Simulation summary

We ran HISS on near-interface Ga dangling bond (N3 backbonds) + SH, SiO2 on polar GaN (0.7 Å into the GaN from its (0001) gallium-face interface with SiO2 (interface 1)) (remark: one site in one model; the site was built around H, so may be tight; a lower structure may be missing; the passivant also bonds to other atoms; a nearby site is lower; a lower state of another sort isn't counted; its depth differs with its charge; not checked against measurements) and found that its binding energy relative to the gas-phase SH radical (positive when bound), Fermi energy at the VBM of GaN is 2.58 eV.

When H_i in the interfacial region of Al2O3 on Ge(001) (2.2 Å into the Ge from interface 2, the lower (001) face of Ge against Al2O3, bonded to 1 O at charge +1, bonded to 1 Ge at charge -1) is calculated with HSE06 hybrid DFT (remark: one site in one model; its depth differs with its charge; this method missed its lab check), the effective correlation energy U_eff at charge state 0 is -1.42 eV.

We ran PBEsol on r2SCAN geometries on vanadium replacing Al in cubic AlSc (space group No. 221) (remark: not checked against measurements) and found that its defect formation energy of dissolved V, chemical potentials fixed by bulk V and bulk Al is 0.90 eV.

When Al on Hf's site next to N on O's site in HfZrO4 (space group Pc) (polar orthorhombic phase, Hf and Zr in alternate (001) planes, charge +1, spin 1/2, on the O site with 2 Hf and 1 Zr at a mean 2.11 Å, about C1 symmetry, nucleus: O with 1 N at 1.40 Å, 1 Hf at 2.15 Å and 1 Zr at 2.29 Å, 1.4 Å from the atom with the most spin) is calculated with HSE06 hybrid DFT, the ¹⁷O isotropic hyperfine coupling constant is -8.23 MHz, the A_dip(¹⁷O) (A∥ = A_iso + 2A_dip) is -19.2 MHz, the ¹⁷O NQCC is -11.7 MHz, the η is 0.55, the integrated spin magnetization in the atom's Voronoi volume is 0.100 electrons and the PAW-sphere s spin population of the atom is 0.001 electrons.

We ran r2SCAN-D4//ωB97X-D3(BJ) on the reactant complex of the gas-phase protolysis Al(CH3CH(CH3)O)(CH3)(OH) + H2O → Al(CH3CH(CH3)O)(OH)2 + CH4 (total electron spin 0) (remark: not checked against measurements) and found that its ΔH(298 K) relative to separated reactants is -76.9 kJ mol⁻¹.

We ran r2SCAN meta-GGA on H in an interstitial position adjacent to an O interstitial in cubic yttrium sesquioxide (space group No. 206) (charge -1, C1 symmetry, local vibrational mode: the 2nd highest of 5, a bend or wag of H across its bond to O) and found that its wave number within the harmonic approximation is 1684 1/cm and its wavenumber ν̃ in the harmonic approximation for ²H on the defect's H site is 1195 1/cm.

When Cl replacing O adjacent to Hf replacing Al in α-aluminum(III) oxide (space group No. 167) (energetically preferred configuration in each charge state) is calculated with r2SCAN meta-GGA (remark: the pair may not be bound; not checked against measurements), the relaxation volume in charge state +2 with the Fermi level at the valence band maximum is 21.6 Å3, the relaxation volume for q = +2, E_F at the CBM is 37.5 Å3, the dΔE_f/dε for (001) in-plane biaxial strain (positive in tension), q = +2, ε_F = 0 at the VBM is -423 meV/%, the dE_f/dε for uniaxial stress ∥ [100] (ε > 0 in tension, q = +2, E_F = E_VBM, min. over orientations) is -185 meV/% and the max ∂E_form/∂ε for [100] uniaxial stress, tension positive, maximum taken over orientations, charge state q = +2, ε_F = VBM is -130 meV/%.

When loss of one I atom from adsorbed AlHI2 to the surface, forming AlHI* and I*, on Al-terminated Ni2Al3(10-11) is calculated with harmonic transition-state theory on r2SCAN+rVV10//rev-vdW-DF2 (remark: the same calculation in rev-vdW-DF2 missed its lab check on barriers), the log10 k_fwd (s⁻¹) at 200 °C is 10.0, the log10 k_fwd (s⁻¹) at 300 °C is 10.4, the log10 k_fwd (s⁻¹) at 400 °C is 10.7, the log10 of the reverse rate constant in s⁻¹ at 300 °C, per site at unit coverages is 8.4 and the log10 of the reactive sticking coefficient at 300 °C is 0.0.

When a C vacancy with added 4 H near the interface of SiO2 on the polar faces of 4H-SiC (3.8 Å from the SiO2/4H-SiC(0001) Si-face interface (interface 1), on the 4H-SiC side) is calculated with HISS (remark: one site in one model; not checked against measurements), the total binding energy with respect to 4 isolated H atoms (positive = stable), with the charge state held at +2 is 8.13 eV, the total binding energy with respect to 4 isolated H atoms (positive = stable), with the charge state held at +1 is 7.99 eV, the total binding energy with respect to 4 isolated H atoms (positive = stable), with the charge state held at 0 is 10.05 eV, the binding energy (positive if bound) relative to 4 free H atoms (Fermi level at the VBM of 4H-SiC) is 8.13 eV, the binding energy (positive if bound) relative to 4 free H atoms (Fermi level at mid-gap of 4H-SiC) is 9.93 eV and the binding energy (positive if bound) relative to 4 free H atoms (Fermi level at the CBM of 4H-SiC) is 8.76 eV.

When an O atom (bonded to 1 Ga and 3 Zn; 2.93 Å from the defect) at an O vacancy holding one H (charge +1; as H on metal; the missing O was bonded to 1 Ga and 3 Zn; nearest metals Zn at 1.8 Å, Zn at 1.9 Å, Zn at 2.8 Å, Ga at 3.0 Å and Zn at 3.2 Å) in amorphous Ga-Zn-O with Ga:Zn = 1:2 is calculated with LAK on r2SCAN geometries (remark: such values missed their lab check; a learned potential made the glass; includes a lasting rearrangement of the glass), the nuclear quadrupole coupling constant C_Q of ¹⁷O is 4.10 MHz.

We ran r2SCAN+rVV10 on N2H4 adsorbed on a free monolayer of MoS2, with one top S in 16 missing (coverage 0.72 per nm², intact) and found that its Bader charge on the adsorbate (net, positive for electron loss) is 0.15 e and its shift in the local vacuum level above the surface upon adsorption is -0.30 eV.

We ran HSE06 on r2SCAN+rVV10 geometries on wurtzite Al0.67Sc0.33N alloyed with Zn and Hf at 2.08% and 2.08% of the cation sites, respectively (σ = 0, Al30Sc16HfZnN48 SQS (one configuration), homogeneous P reversal, wurtzite → h-BN-like → inverted wurtzite) and found that its calculated energy band gap (at the transition state) is 2.92 eV.

We ran HSE06 on r2SCAN+rVV10 geometries on a Pca2_1 ZrO2 (011) slab in vacuum (6 cation layers) (polar along c, both faces bare) (remark: not checked against measurements; it may have no barrier to the lower form; only metastable) and found that its vacuum level on the side the polarization points toward minus that on the opposite side is -1.17 eV.

When Ga replacing Mg adjacent to Sc replacing Mg in periclase (magnesium monoxide) (energetically preferred configuration in each charge state) is calculated with DD-r2SCAN (remark: not checked against measurements), the relaxation volume in charge state -1 with the Fermi level at the valence band maximum is 19.0 Å3 and the relaxation volume for q = -1, E_F at the CBM is 8.6 Å3.

We ran optB88-vdW//rev-vdW-DF2 on the reaction Rh(acac)(cod)(g) → Rh(s) + Hacac(g) + 4 C2H2(g) + 3/2 H2(g) (Hacac: acetylacetone (enol), acac: acetylacetonate, cod: 1,5-cyclooctadiene) (remark: this method missed its lab check, putting depositions too far uphill) and found that its reaction energy without zero-point or thermal corrections is 9.61 eV, its free energy change of the reaction at 200 °C, 1 bar of each gas is 4.45 eV, its free energy change of the reaction at 300 °C, 1 bar of each gas is 3.54 eV and its free energy change of the reaction at 400 °C, 1 bar of each gas is 2.62 eV.

We ran RPBE on tungsten diffusion along the Σ9 (221)[1-10] symmetric tilt grain boundary in bcc Mo (remark: the same calculation in r2SCAN missed its lab check) and found that its substitutional W energy relative to the most stable W site there is 0.00 eV, its energy of the W_Mo–V_Mo pair relative to the most stable W state there is 0.57 eV and its E(W interstitial or interstitialcy) − E(most stable W state there) is 0.66 eV.

We ran HSE06 on r2SCAN geometries on an O atom (bonded to 1 Ga and 3 Zn; 2.86 Å from the defect) at an O vacancy holding one H (charge -1; as H on metal; the missing O was bonded to 1 Ga and 2 Zn; nearest metals Ga at 1.8 Å, Zn at 1.9 Å, Zn at 2.5 Å, Ga at 2.9 Å and Zn at 3.4 Å) in amorphous 1:3:6 indium-gallium-zinc oxide (remark: such values missed their lab check; a learned potential made the glass; it may ionize in a larger cell; metals trap two of the electrons, and in HSE06 such forms are almost never as stable as charge +1) and found that its nuclear quadrupole coupling constant C_Q of ¹⁷O is -2.04 MHz.

When antisite disorder in OsAl (space group Pm-3m) (long-range order parameter 0.75, where 1 is ordered and 0 random, begun with parallel moments) is calculated with DFT (PBEsol) (remark: relaxed without spin), the atomic RMSD from ideal lattice sites is 0.13 Å and the peak principal strain w.r.t. the perfect crystal of equal volume, any cell, error up to 2 percentage points is 0.7 %.

When the reaction Al(hfac)Cl2* → Al(hfac)Cl* + Cl* on Al/Cu-terminated θ-CuAl2(101) (hfac: hexafluoroacetylacetonate) is calculated with rev-vdW-DF2 (remark: this method missed its lab check; an earlier saddle may be higher), the TS energy vs. gas-phase reactant is -1.41 eV.

When gaseous TiPh(OMe)3 (name: trimethoxo(phenyl)titanium) is calculated with ωB97X-D3(BJ), the center–ligand internuclear distance R(Ti–C) is 2.079 Å, the center–ligand internuclear distance R(Ti–O) is 1.782 Å, the minimum bond angle θ(C–Ti–O) is 105 deg, the maximum bond angle θ(C-Ti-O) is 106 deg, the minimum bond angle θ(O–Ti–O) is 112 deg and the widest angle at titanium between two Ti–O bonds is 114 deg.

We ran G0W0@ωB97X-D3(BJ)//ωB97X-D3(BJ) on gaseous Ga(OMe)3 (name: trimethoxogallium) (remark: not checked against measurements) and found that its ionisation energy of occupied level 2, counted from the highest, degenerate levels grouped is 11.0 eV, its ionisation energy of occupied level 3, counted from the highest, degenerate levels grouped is 11.3 eV, its ionisation energy of occupied level 4, counted from the highest, degenerate levels grouped is 12.0 eV, its ionisation energy of occupied level 5, counted from the highest, degenerate levels grouped is 14.7 eV, its ionisation energy of occupied level 6, counted from the highest, degenerate levels grouped is 14.8 eV and its ionisation energy of occupied level 7, counted from the highest, degenerate levels grouped is 15.4 eV.

We ran ωB97M-V/SMD//B3LYP-D4 on the aqueous cleavage of the Si-O bond of SiF3-OSi(OH)3 (a cluster model of SiO2) by H3PO4 with H3O⁺ (3 further explicit waters, etchant at 1 mol/L, its parts already together, associative path) (remark: this method missed its lab check; in ωB97M-V/SMD it lies below a neighboring minimum, so is no barrier from that side) and found that its G_rel of the Si–O bond-forming, H-transfer transition state TS1 (25 °C, zero at separated reactants) is 28.8 kJ mol⁻¹.

When P in an interstitial position in cubic platinum dialuminide (space group No. 225) (P kicks out one Pt and occupies its site, P2 partial pressure of 1 bar, neglecting compound formation) is calculated with RPBE on rescaled r2SCAN geometries (remark: not checked against measurements; the lowest interstitial has a host atom off its site, which may take a high barrier to reach; in the undisturbed crystal it would dissolve less, bind to vacancies much more strongly and perhaps move faster; beyond the dilute limit, so only a formal value), the log₁₀ c_eq (dissolved P atoms per host atom, T = 100 °C) is 2.1, the log₁₀ c_eq (dissolved P atoms per host atom, T = 400 °C) is -0.6 and the log₁₀ c_eq (dissolved P atoms per host atom, T = 800 °C) is -1.8.

We ran LAK on r2SCAN geometries on an O atom (bonded to 1 In and 3 Zn; 3.39 Å from the defect) at an O vacancy (charge 0; the missing O was bonded to 1 In and 3 Zn; nearest metals Zn at 1.6 Å, Zn at 1.8 Å, Zn at 1.8 Å, In at 2.6 Å and Zn at 3.1 Å) in amorphous In-Zn-O with In:Zn = 1:3 (remark: such values missed their lab check; a learned potential made the glass) and found that its nuclear quadrupole coupling constant C_Q of ¹⁷O is -3.51 MHz.

When interstitial H in amorphous InGaZnO4 of low density (4.75 g/cm³) (168-atom sample no. 3) is calculated with r2SCAN + transition-state theory (remark: a learned potential made the glass; the activation energy is too high, to judge by measurements), the lg(D / cm² s⁻¹) at 100 °C, Fermi level at E_C, with trapping at charge -1 is -21.3, the lg(D / cm² s⁻¹) at 200 °C, Fermi level at E_C, with trapping at charge -1 is -17.1 and the lg(D / cm² s⁻¹) at 300 °C, Fermi level at E_C, with trapping at charge -1 is -14.4.

We ran DD-PBE0 on HSE06 geometries on Co on Al's site in wurtzite AlN (space group P63mc) (charge -1, spin 3/2, about C3v symmetry, nucleus: Al with 4 N at 1.86 to 1.90 Å, 3.07 Å from the atom with the most spin, mean of 3 alike) (remark: the isotropic part lacks core polarization) and found that its ²⁷Al isotropic hyperfine coupling constant is 0.98 MHz and its axial part b of the aluminum-27 hyperfine interaction (A∥ = A_iso + 2b) is 0.64 MHz.

We ran rev-vdW-DF2 + harmonic transition-state theory on outdiffusion of fluorine at the IrSi(011) surface with Si termination (b < a < c setting, least strongly bound atom of a 5.1 nm⁻² F adlayer (4/cell), the rest staying adsorbed, lowest-energy site 2.15–4.3 Å deep → lowest-energy site ≤ 2.15 Å deep) (remark: not checked against measurements; a whole plane shifted sideways, so it may depend on the slab's size) and found that its log₁₀(k/s⁻¹) at 200 °C is 6.2, its log₁₀(k/s⁻¹) at 300 °C is 7.3 and its log₁₀(k/s⁻¹) at 400 °C is 8.2.

We ran ωB97M-V/SMD//B3LYP-D4 on the aqueous cleavage of the Ta-O bond of TaO(OH)2-OTaO(OH)2 (a cluster model of Ta2O5) by HF (4 further explicit waters, etchant at 1 mol/L, a path on which the metal first binds the new group) (remark: this method missed its lab check; the vibrations don't confirm a saddle; includes the metal's uptake of water; the metal may hold too few waters; forms with a further bridge, which can be much lower, were left out) and found that its Gibbs energy ΔG of the Ta–O bond-breaking transition state TS3 at 25 °C referenced to infinitely separated reactants is -71.5 kJ mol⁻¹.

We ran ωB97M-V/SMD//B3LYP-D4 on HF-mediated Si–N bond cleavage in the Si(OH)3-NH2 cluster model of SiN_x in water (no further explicit solvent waters, etchant at 1 M, associative pathway) (remark: this method missed its lab check; ωB97M-V's Si-N barriers are far below those from measured etch rates) and found that its Gibbs free energy barrier at 25 °C (largest rise from the reactants or any preceding minimum) is 19.8 kJ mol⁻¹ and its per-bond log10 TST rate (rate in s⁻¹) for 1 M etchant at T = 25 °C is 9.3.

We ran RPBE//r2SCAN+rVV10 on the reaction O(surface) + Cl2(g) → 2 Cl(surface) + 1/2 O2(g) on tetragonal SrTiO3(001) (SrO termination), clean at the outset, after O→Cl exchange of 7.4 O per nm² with 2 Cl per O removed (A = 1.21 nm² per surface cell) (remark: not checked against measurements; a rebuilt layer, which a real surface needn't reach) and found that its coverage-averaged reaction energy, 0 → this coverage is -1.26 eV.

We ran HSE06 hybrid DFT on Li on Ga's site next to interstitial F in wurtzite GaN (space group P63mc) (net spin 0 μB at charge +1 and 1 μB at charge 0) (remark: the same atoms are lower as another defect; the spin is unsure; may be a broken-symmetry spin state; such values missed their lab check) and found that its ħω_eff, charge state q = +1, along the +1/0 configuration coordinate is 28 meV, its reorganization energy in charge state 0, from the optimized geometry of charge state +1 is 0.77 eV, its S_HR in charge state 0, from the geometry of charge state +1 is 22 and its ħω_eff, charge state q = 0, along the +1/0 configuration coordinate is 31 meV.

When CCH2CHCC* on Ir(100) is calculated with RPBE//rev-vdW-DF2 (remark: the same calculation in rev-vdW-DF2 missed its lab check), the formation energy relative to CH4(g) and H2(g) is 6.12 eV.